formula  system  theory  remark  potential energy U, with U = 0 for the slab at rest and the projectile infinitely far away [eV]
bare (100) face of W  one impact of a neutral 15 eV He atom, incident along the normal, on a line that passes 1.41 Å from W at the top and 1.74 Å from W at the top, slab at 0 K, at the moment of the greatest force on the projectile  RPBE on r2SCAN geometries  not checked against measurements; one trajectory, not a mean  14.98
bare Pt(111)  one impact of a neutral 14.3 eV Xe atom, incident at 45° from the normal, on a line that passes 1.40 Å from Pt at the top and 1.12 Å from Pt at the top, slab at 0 K, at the moment of the greatest force on the projectile  RPBE on r2SCAN geometries  not checked against measurements; one trajectory, not a mean  6.39
rearranged form of amorphous SiO2 with F  one impact of a neutral 5 eV Cl atom, incident along the normal, aimed at a point 0.1 Å from the highest Si atom, on a line that passes 0.89 Å from F 0.8 Å above the top and 0.10 Å from Si 0.4 Å below the top, slab at 0 K, at the moment of the greatest force on the projectile  RPBE on r2SCAN geometries  not checked against measurements; one trajectory, not a mean; a learned potential made the glass  1.80
bromine-terminated silicon (100) in the 2×1 reconstruction (one Br at each end of every dimer)  one impact of a neutral 50 eV Ar atom, incident along the normal, on a line that passes 0.53 Å from Si 2.5 Å below the top and 1.39 Å from Si 3.8 Å below the top, slab at 0 K, at the moment of the greatest force on the projectile  RPBE on r2SCAN geometries  not checked against measurements; one trajectory, not a mean  25.03